Computed values

Compound & Space group & Case & Method & Net magnetic moment [μB per atom] \\
\hline
hexagonal W2Fe3Si & P63/mmc & (10-10)-oriented surface, slab thickness = 12.2 Å & HSE06 & 1.4 \\
tetragonal CeCuOS & P4/nmm & - & vdW-DF2 & 0.2 \\